a free-standing (100) film of 6 cation layers cut from monoclinic (P21/c) HfO2, with 4 H2O taken up on each face per 27 Å² cell | HSE06 on r2SCAN+rVV10 geometries (remark: the same calculation in r2SCAN+rVV10 missed its lab check) | surface energy (mean of both faces, relative to the crystal and free H2O at 0 K) -0.62 J m-2 | energy of adsorption on the initially bare film, per H2O (negative when energetically favoured) -1.037 eV
vacuum-separated Hf0.5Zr0.5O2 (010) slab containing 2 cation planes and constructed from the non-centrosymmetric orthorhombic structure (space group Pca2_1), P ∥ c, alternating Hf/Zr planes, 2 H2O(ads)/27 Å² on each face | HSE06 on r2SCAN+rVV10 geometries (remark: the same calculation in r2SCAN+rVV10 missed its lab check) | surface energy (mean of both faces, relative to the crystal and free H2O at 0 K) -0.03 J m-2
m-ZrO2 (100) slab in vacuum (P21/c, 6 cation layers), 1 O replaced by NH on each surface per 28 Å² cell | one-shot HSE06 on r2SCAN+rVV10 orbitals and geometries (remark: not checked against measurements) | surface energy (mean of both faces, relative to the crystal and free NH3 and H2O at 0 K) 2.24 J m-2 | energy with respect to the bulk monoclinic (P21/c) phase and isolated NH3 and H2O molecules at 0 K 646.1 meV per cation | formation energy per NH replacing one O of the pristine slab, using NH3 and producing H2O (negative if favorable) 1.066 eV